Calculated properties

At the HSE06 level, CsIrS2 (P6_3/mmc) shows a calculated band gap of 2.25 eV.